Q: What does LAK on r2SCAN geometries give for an In atom (bonded to 5 O; to 6 O without the defect; 2.56 Å from the defect) at an O vacancy holding one H (charge -1; as H on metal; the missing O was bonded to 3 In and 1 Ga; nearest metals In at 2.1 Å, In at 2.3 Å, Ga at 2.4 Å, In at 2.6 Å and Ga at 3.7 Å) in amorphous-phase InGaZnO4 (remark: such values missed their lab check, which had only other elements; a learned potential made the glass; metals trap two of the electrons, and in HSE06 such forms are almost never as stable as charge +1)?
A: The ¹¹⁵In quadrupole coupling C_Q (eQV_zz/h) is -290 MHz.